Within DFT (LDA), Ba2SrSO6 [Fm-3m] (remark: without LO-TO splitting) is found to have a highest optical phonon frequency at Γ of 763 cm-1.
ordered Ca2CdSb0.5As0.5Bi [Cm] (in the Ca4Zn2SbAsBi2 lattice) was studied in DFT-PBEsol (remark: without LO-TO splitting), where its highest optical phonon frequency at Γ equals 247 cm-1.
hexagonal InFeO3 [P6_3/mmc] (pressure: 6 GPa) was studied in DFT (r2SCAN) (remark: not the ground state; without LO-TO splitting), where its highest optical phonon frequency at Γ equals 675 cm-1.
Within PET-OMat-S (machine-learned potential), SnSe2 [I-42d] (under uniaxial strain of -1.5% in the [110] direction) (remark: without LO-TO splitting) is found to have a highest optical phonon frequency at Γ of 231 cm-1.
ZrRu2Sn [Fm-3m] (+0.5% (001) biaxial strain) was studied in MACE-MPA-0 (machine-learned potential) (remark: without LO-TO splitting), where its highest optical phonon frequency at Γ equals 211 cm-1.
Within DFT (r2SCAN), Ti3Pt4 [I4/mmm] (in the Ti3Cu4 lattice) (remark: without LO-TO splitting) is found to have a highest optical phonon frequency at Γ of 335 cm-1.
Within hybrid DFT (HSE06), VGe [P2_13] (remark: without LO-TO splitting) is found to have a highest optical phonon frequency at Γ of 344 cm-1.
ordered MgSe0.2Te0.8 [I-4m2] was studied in PBEsol+D3(BJ) (remark: without LO-TO splitting), where its highest optical phonon frequency at Γ equals 308 cm-1.